{"formula": "SiO2 on Si3N4", "case": "added Se atom (bonded to 1 N at 1.93 Å and 2 Si at 2.34 to 2.72 Å; 5.3 Å into the amorphous Si3N4 from the interface) at an N dangling bond (backed by two Si) with Se in place of the N (charge +2; 5.3 Å into the amorphous Si3N4 from the interface) in a stack", "xc": "DFT-HSE06", "remark": "one small model of the interface", "intrinsic-atomic-orbital (IAO) charge of Se (ground state) [e]": 0.18}